First-principles data

formula	symmetry	theory	computed absorber energy bandgap (Eg) in the photodiode [eV]
monoclinic Ag3 Hg1 I3	C2/m	HSE06, with r²SCAN's spin-orbit correction	2.17